Computed values

formula & system & functional & remark & result \\
\hline
a regular Si-O bond near the interface of SiO2 on the polar faces of 4H-SiC (model 4) & 1.4 Å into the amorphous SiO2 from interface 1, the Si face, (0001), of 4H-SiC against SiO2, total charge 0, reaction: Si-O + H2O → Si-OH + H-O & RPBE & one path at one site in one model; not checked against measurements & forward barrier 1.60 eV; reverse barrier 0.51 eV; reaction energy (final less initial state) 1.09 eV \\
a Si dangling bond (backed by three O) near the interface of SiO2 on Si(001) & 3.1 Å into the amorphous SiO2 from interface 1, total charge 0, reaction: Si-Cl + H2O → Si-OH + HCl & HSE06 & one path at one site in one model; the top is that of the reactants' approach, before the bond breaks; the reactants have a lower arrangement; not checked against measurements & forward barrier 0.30 eV \\